## trigonal Hf5Se7Te3 [P3m1, trigonal], substitutional niobium on the hafnium site (site 5 of 5), 1 in 15
PBEsol+DMFT results
largest lasting moment of a d shell in the paramagnet: 0.682 μB
largest instantaneous moment of a d shell: 1.848 μB

## tetragonal Ga2Ir4ScMg [P4/mmm, tetragonal], substitutional tin on the gallium site (site 2 of 2), 12.5% Sn
LDA results
density of states within about 0.4 eV of the Fermi level: 0.184 states/eV per atom

## cubic CaNaP [F-43m, cubic], (110) slab, 19.0 Å film
LDA results
electron affinity: 2.8 eV

## orthorhombic AuPt3 [Pmmm, orthorhombic]
HSEsol results
density of states within about 0.4 eV of the Fermi level: 0.886 states/eV per atom

## monoclinic Au6Pd2Cr [C2/m, monoclinic], (100) slab, 11.5 Å film
r2SCAN results
remark: not the ground state
net moment: 0.5 μB/atom

## hexagonal In3BN4 [P6_3mc, hexagonal]
GFN1-xTB (tight binding) results
elastic constant C44: 39.02 GPa
Poisson's ratio (Hill average): 0.324

## ramsdellite-type TiO2, (100) slab, 14.1 Å film
r2SCAN results
electron affinity: 5.2 eV
experimental value: TiO2 (phase not stated): electron affinity 4 eV

## rhombohedral In2Cd2O5 [R3m, rhombohedral], (11-20) slab, 3.5 Å film
LDA results
ionization energy: 6.1 eV

## tetragonal MnVZr2Ge2 [P-4m2, tetragonal]
r2SCAN results
remark: doubtful
calculated band gap: 0.0 eV

## rhombohedral perovskite CuLaO3, substitutional yttrium on the lanthanum site, 1 in 8
PBEsol results
density of states within about 0.4 eV of the Fermi level: 0.265 states/eV per atom

## cubic Ni4RhNb [F-43m, cubic], substitutional iron on the rhodium site, 1 in 4
BEEF-vdW results
remark: doubtful
substitution energy: 0.6 eV

## Ag6ZnGa [P4/mmm], Cd substituting for Ga, 1 in 4
PBEsol+D3(BJ) results
density of states within about 0.4 eV of the Fermi level: 0.297 states/eV per atom